formula  space group  case  experiment  theory  remark  result
type-I clathrate Ba4Si23  -  -  -  r2SCAN  -  shear modulus 43 GPa; Young's modulus 109 GPa
MnFe3O2(PO4)2  P21/c  -  -  r2SCAN+U  -  net moment 0.0 μB per atom
Nb2V4O9  P-3c1  -  -  r2SCAN  -  shear modulus 64 GPa; Young's modulus 172 GPa
Mg3BiAs2P  #62  -  -  r2SCAN+rVV10  -  volume 25 Å³ per atom
Li2HfO3  #15  -  Li2HfO3 (Cc): density = 6.54 g/cm³ (directly measured, not X-ray density)  r2SCAN  -  density 6.69 g/cm³; energy above competing phases -23 meV/atom; cohesive energy 6.01 eV/atom
Lu2O3  #62  -  Lu2O3 (Ia-3): band gap = 5.5 eV  r2SCAN  -  computed band gap 3.9 eV
Hf2Ti2Pd  I4/mmm  no spin  -  r2SCAN  -  shear modulus 42.6 GPa; Young's modulus 115 GPa
Ba2In2SnN4  #11  -  -  r2SCAN  -  largest atomic moment 0.23 μB; magnetisation 0.00 T; size of the spin polarisation at Fermi level 0.00 %
Ta4Zn3  #191  spin polarization neglected  -  r2SCAN  -  energy of formation -0.1 eV per atom
CoNi2P  #185  -  -  r2SCAN+rVV10  -  net moment 0.0 μB per atom
CuGaP  #156  -  -  r2SCAN+rVV10  -  energy of formation -0.3 eV per atom
wurtzite MnO  -  -  MnO (Fm-3m): ordered moment = 4.79 μB (for Mn)  r2SCAN+U  -  largest atomic moment 4.01 μB; magnetisation 0.00 T; lead of parallel spins over the best other order -138.6 meV per magnetic atom
Cu2VO5  #2  -  -  HSE06  -  volume 11 Å³ per atom
FePd2Al3  #164  -  -  LDA  -  energy of formation -0.7 eV per atom
SrZrNSF  #129  -  -  HSE06  -  computed least direct gap 2.46 eV; computed band gap with spin-orbit coupling 2.42 eV
ScTi4Mn2  I4/mmm  -  -  r2SCAN  -  lowest optical vibration at Γ 81 cm⁻¹; highest vibration at Γ, without the longitudinal shift 262 cm⁻¹
Co5Ni3  #221  -  -  r2SCAN  -  shear modulus 82 GPa; Young's modulus 218 GPa
Ti2NiGe2  #31  -  -  r2SCAN  the magnetic order is undecided  net moment 0.0 μB per atom
CaSn2Se4F2  #166  -  -  r2SCAN  -  density 5.03 g/cm³; energy above competing phases 36 meV/atom; cohesive energy 3.94 eV/atom
CaNiN2  #38  -  -  r2SCAN  -  energy of formation -0.4 eV per atom
Pd3Te2  #63  -  -  r2SCAN  -  net moment 0.0 μB per atom
HoMnFeGeC  #12  -  -  r2SCAN  4f moments left out  net moment 0.0 μB per atom
Cu8Si  #216  -  -  r2SCAN  -  volume 12 Å³ per atom
NbIn2Sn  #2  spin polarization neglected  -  r2SCAN  -  density 7.79 g/cm³; cohesive energy 3.66 eV/atom; states at Fermi level 0.367 per eV per atom
Be3Bi2P4  #2  -  -  r2SCAN+rVV10  -  energy of formation -0.2 eV per atom
Fe2ZrS7  #31  -  -  r2SCAN+rVV10  -  energy of formation -0.8 eV per atom
Sc2Te2S  Fddd  -  -  r2SCAN+rVV10  -  volume 26 Å³ per atom
B  R32  no spin  B (β-rhombohedral, R-3m): band gap = 1.45 eV (indirect interband, 10B enriched, extrapolated to 0 K)  r2SCAN  -  computed band gap 0.0 eV
tapiolite FeTa2O6  -  -  -  r2SCAN+U+rVV10  -  bulk modulus 211 GPa
Ba2MoSnAs4  P42/mcm  -  -  r2SCAN  -  net moment 0.0 μB per atom
parkerite-type Ni3Bi2S2  -  -  -  r2SCAN  -  shear modulus 20 GPa; Young's modulus 54 GPa
Cr4B  Cmcm  -  -  r2SCAN  -  largest atomic moment 2.36 μB; magnetisation 0.00 T; size of the spin polarisation at Fermi level 0.00 %; lead of parallel spins over the best other order -169 meV per magnetic atom